- Bi2Ge3O9 (space group P63/m): r²SCAN mean Bi Bader volume 19.6 Å3, mean Ge Bader volume 8.0 Å3, mean O Bader volume 15.9 Å3
- Y3Rh3In2Sn (space group Amm2): r²SCAN mean Y Bader volume 15.5 Å3, mean Rh Bader volume 25.1 Å3, mean In Bader volume 22.4 Å3, mean Sn Bader volume 23.2 Å3
- SrAcGaS4 (space group P21/m): r²SCAN+rVV10 mean Sr Bader volume 19.4 Å3, mean Ga Bader volume 11.6 Å3, mean Ac Bader volume 23.9 Å3, mean S Bader volume 30.3 Å3
- Pb3Zn3(TeO6)(PO4)2 (space group P321): r²SCAN mean Pb Bader volume 22.7 Å3, mean Zn Bader volume 10.2 Å3, mean P Bader volume 2.9 Å3, mean Te Bader volume 8.4 Å3, mean O Bader volume 14.6 Å3